one In atom on defect-free freestanding single-layer 1T-PtSe2 / HSE06+rVV10 on r²SCAN+rVV10 geometries (remark: not checked against measurements) / barrier to pass through the sheet from its deepest site 2.07 eV
epitaxial Ir film lattice-matched in plane to the bare TiN(100) substrate, 3 monolayers / r²SCAN+rVV10 / work function 5.86 eV / shortest distance from the first layer to substrate N 2.02 Å / Bader charge per atom of the first layer -0.24 e / magnitude of the top layer's Hirshfeld spin moment per atom 0.00 μB / top layer's d-band centre relative to the Fermi level -1.83 eV